DFT results

When a (100)-oriented Sc$_{4}$SiPS$_{2}$ surface (I-4m2, tetragonal) (10.5 Å thick film) is calculated with r²SCAN, the γ$_{surf}$ is 0.77 J/m^2.

We ran BEEF-vdW on a (100)-oriented Ti$_{2}$NbGe$_{2}$ surface (P4/mbm, tetragonal) (13.6 Å thick film) and found that its γ$_{surf}$ is 2.26 J/m^2.

When the (010) surface of LiMgInO3 (Imm2) (6.4 Å film) is calculated with SCAN (remark: doubtful: it includes the strain energy of another functional's geometry), the γ$_{surf}$ is 1.04 J/m^2.

We ran SCAN+rVV10 on a (001)-oriented Au$_{4}$Al surface (I4/m, tetragonal) (9.5 Å thick film) (remark: doubtful: it includes the strain energy of another functional's geometry) and found that its γ$_{surf}$ is 1.47 J/m^2.

We ran r²SCAN on a (001)-oriented ScSeS surface (C2/m, monoclinic) (20.2 Å thick film) and found that its γ$_{surf}$ is 0.38 J/m^2.

We ran r²SCAN+D3(BJ)-ATM on a (11-20)-oriented TaV$_{3}$Ga$_{2}$C$_{2}$ surface (P3m1, trigonal) (7.4 Å thick film) (remark: doubtful: it includes the strain energy of another functional's geometry) and found that its γ$_{surf}$ is 2.98 J/m^2.

When the (0001) surface of D024 ZrPt3 (P63/mmc) (20.8 Å film) is calculated with SG4 (remark: doubtful: it includes the strain energy of another functional's geometry), the γ$_{surf}$ is 2.19 J/m^2.

We ran r²SCAN+rVV10 on a (100)-oriented NiCu$_{3}$ surface (I4/mmm, tetragonal) (7.1 Å thick film) (remark: doubtful: it includes the strain energy of another functional's geometry) and found that its γ$_{surf}$ is 2.28 J/m^2.

When the (100) surface of AgCd2GaO4 (I-42m) (10.2 Å film) is calculated with r²SCAN+D3(BJ) (remark: doubtful: it includes the strain energy of another functional's geometry), the γ$_{surf}$ is 1.38 J/m^2.

When a (100)-oriented GaAl$_{4}$As$_{4}$Sb surface (I-4m2, tetragonal) (4.1 Å thick film) is calculated with r²SCAN, the γ$_{surf}$ is 0.62 J/m^2.

We ran r²SCAN+rVV10 on a (100)-oriented WMnGa2O8 surface (Cmmm) (slab thickness = 9.5 Å) (remark: doubtful: it includes the strain energy of another functional's geometry) and found that its γ$_{surf}$ is 2.26 J/m^2.

We ran DFT-LDA on a (10-10)-oriented AuCuSn$_{2}$ surface (P-3m1, trigonal) (11.0 Å thick film) (remark: doubtful: it includes the strain energy of another functional's geometry) and found that its γ$_{surf}$ is 1.05 J/m^2.